Computed values

| Formula | Case | Theory | Remark | Result |
|---|---|---|---|---|
| amorphous In-Ga-Zn oxide (In:Ga:Zn = 2:1:1) | O atom (bonded to 2 In, 1 Ga and 1 Zn; to 2 In and 1 Ga without the defect; 3.88 Å from the defect) at an O vacancy (charge 0; the missing O was bonded to 1 In, 1 Ga and 1 Zn; nearest metals Ga at 1.5 Å, In at 1.7 Å, Zn at 2.0 Å, Ga at 3.1 Å and Zn at 3.5 Å) | r2SCAN | not checked against measurements; a learned potential made the glass; with the core hole its sign may differ | O 1s XPS binding energy shift (initial-state approximation) referenced to the mean of all O sites in the defect-free film 0.27 eV; O 1s BE shift (initial state only, same atom, defective minus pristine) 0.03 eV |
| monoclinic ZrO2, space group P21/c, doped with beryllium (9.38% of cation sites) and containing 4.69% compensating oxygen vacancies | stress-free, one quasi-random Zr29Be3O61 cell | PBEsol | not checked against measurements | theoretical VBM–CBM gap (counting any defect levels) 3.5 eV |
| CO adsorbed on amorphous Al2O3 with 7.2 F per nm² | coverage 0.90 per nm², intact | r2SCAN+rVV10 | not checked against measurements; one small patch, and a learned potential made the glass; the surface is metastable, as it has a lower form | adsorption energy (negative if bound) -0.62 eV |
| Si0.75Ge0.25(001) 2×1 surface with spectator H adatoms away from the reaction site, its in-plane lattice fixed to that of Si (−1.0% strain) | reaction Si2H6(g) → SiH3* + SiH3* (dissociative adsorption) at the two atoms of one dimer (bare Ge and bare Ge), 2.36 nm² cell | HSE06-D3(BJ)//r2SCAN+rVV10 with a ωB97M-V cluster correction | not checked against measurements; one random arrangement of the alloy | pre-reaction adsorption energy, negative when bound -0.54 eV; reaction energy from separated reactants to product -2.39 eV |
| non-crystalline In–Ga–Zn oxide with [In]:[Ga]:[Zn] = 3:1:2 | O atom (bonded to 2 In, 1 Ga and 1 Zn; 3.18 Å from the defect) at an O vacancy holding one H (charge +1; as H on metal; the missing O was bonded to 2 In and 1 Ga; nearest metals In at 2.0 Å, In at 2.4 Å, Ga at 2.4 Å, Ga at 3.2 Å and Zn at 3.5 Å) | r2SCAN | such values missed their lab check; a learned potential made the glass | ¹⁷O QCC (C_Q) 3.39 MHz; quadrupolar asymmetry 0.45 |
| cyclo[CH2CH2CH2CH2CH2CH2] adsorbed on Ru(10-11) | - | r2SCAN+rVV10//rev-vdW-DF2 | the same calculation in rev-vdW-DF2 missed its lab check | adsorption energy E_ads (negative = bound) -0.89 eV; formation energy relative to CH4(g) and H2(g) 3.45 eV |
| methylated amorphous SiO2 with 2.8 Si-CH3/nm² and 1.4 OH/nm² (model of SiOCH) | reaction phenol → OPh* + H* (by O-H scission, opening one of the surface's Si-O bonds), 1.45 nm² cell | ωB97M-V//r2SCAN+rVV10 with a CCSD(T) cluster correction | r2SCAN+rVV10 missed its lab check on barriers; one patch of a glass that a learned potential made; the slab may have a lower form | apparent activation energy relative to the separated reactants 0.39 eV |
| baddeleyite-type HfO2 | vacancy–In complex (V_O–In_Hf), on the O site with 3 Hf neighbours at a mean 2.08 Å, net spin 0 μB at charge +1 and 1 μB at charge 0 | DD-r2SCAN | one charge is never the lowest (negative U); such values missed their lab check | luminescence band width at 0 K for capture of an electron by the defect with charge +1 0.50 eV |
| the gas-phase dissociation SiEtF → SiEt + F | - | r2SCAN-D4//ωB97X-D3(BJ) | not checked against measurements | energy required to break the bond at T = 0 K 6.19 eV |
| polar orthorhombic (Pca21) Hf0.5Zr0.5O2 with La on 6.25% of the cation sites and compensating vacancies on 1.56% of the O sites | clamped to the polar phase's (111) plane at -3% biaxial strain, in its own lowest orientation, one quasi-random Hf15Zr15La2O63 cell | r2SCAN+rVV10 | not checked against measurements | energy relative to the polar orthorhombic Pca2_1 film -1.2 meV per formula unit |
| antiferrodistortive TiSrO3 | Ti vacancy, charge -3, spin 1/2, about C1 symmetry, nucleus: O with 1 Ti at 1.94 Å and 4 Sr at 2.44 to 3.05 Å, with the most spin | PBEsol on HSE06 geometries | this charge is never the stable one; some of the distortion may be the host's own | Fermi contact hyperfine coupling a_iso of ¹⁷O -17.7 MHz; anisotropic ¹⁷O hyperfine coupling constant b (A∥ = a + 2b) -83.7 MHz; quadrupolar coupling constant χ of oxygen-17 -9.42 MHz; net unpaired spin inside the atomic Voronoi polyhedron 0.567 electrons |
| the gas-phase dissociative ionization e⁻ + RuOBr2 → RuBr2 + O⁺ + 2 e⁻ | - | CCSD(T)//ωB97X-D3(BJ) | not checked against measurements; a large triples correction; a ground state's spin is unsure; spin-contaminated | thermochemical threshold Eth(0 K) 17.95 eV |
| amorphous WO3 with 4.1 OH per nm² (a model of tungsten's native oxide) | tetrakis(dimethylamido)hafnium adsorbed on a full inhibitor layer of (dimethylamino)trimethylsilane (bound by SiMe3(NMe2) + H* → SiC3H9* + C2H7N; 2.7 per nm²), 1.46 nm² cell, gas at 10 Pa | transition-state theory on HSE06-D3(BJ)//r2SCAN+rVV10 | not checked against measurements; one patch of a glass that a learned potential made; with estimated vibrations | log10 of the fractional coverage of physisorbed or chemisorbed intact molecules in equilibrium with the gas at 250 °C, not counting reactions -8.8 |
| rutile-structured TiO2 | (110) film at 0% biaxial strain, space group P42/mnm | G0W0@PBEsol on r2SCAN+rVV10 geometries | not checked against measurements | theoretical VBM–CBM gap 3.6 eV |
| zeta-Fe2N-type V2C | r2SCAN structure, axes a < c < b | HSE06 | - | ρ₀λ product along a (constant mean free path approximation) 20.2 ×10⁻¹⁶ Ω m²; resistivity–mean free path product for transport along b, constant-λ approximation 31.9 ×10⁻¹⁶ Ω m²; ρ₀λ product along c (constant mean free path approximation) 19.4 ×10⁻¹⁶ Ω m²; ρ×λ figure of merit (constant mean free path, from the isotropic average of the conductivity tensor) 22.6 ×10⁻¹⁶ Ω m² |
| amorphous indium gallium zinc oxide (In:Ga:Zn = 1:4:1 in atomic ratio) with interstitial oxygen | at a site where it rests at charge 0 as a peroxide ion, with O bonded to Ga at 1.92 Å, Ga at 1.95 Å, and O bonded to Ga at 2.03 Å, Zn at 2.06 Å, Fermi level at the conduction band minimum, against ½O2 | HSE06 | a learned potential made the glass; not checked against measurements, and a related check on crystals missed; one site in one model | E_f (q = 0) 0.77 eV; E_f (q = -2) -1.17 eV |